r2SCAN predicts that a MoSi2/ZnS(110) stack has an interface energy of 1.88 J/m².
r2SCAN gives Pd on 6H-SiC(000-1) an interface energy of -0.30 J/m².